Calculated properties

LiVBr₄ [P2/m] (120° spiral magnetic order) was studied in rVV10, where its mean nearest-neighbour distance equals 2.583 angstrom.

Within PET-OMat-S (machine-learned potential), Mo₄Co₃Ir [Pmm2] (under 6 GPa) is found to have a V/N of 13.2 A^3/atom.

Ti₃NbW₂Ag₂ [Pmm2] (under 3 GPa) was studied in r2SCAN+D3(BJ), where its mean density of states in a window of roughly ±0.2 eV centred on E_F equals 0.901 states/eV per atom.

In₃Ag₂Co₂Sb₃ [P3m1] (using the In₃Cu₂Co₂Sb₃ cell parameters) was studied in GGA-PBEsol, where its bulk modulus B_0 equals 131 GPa.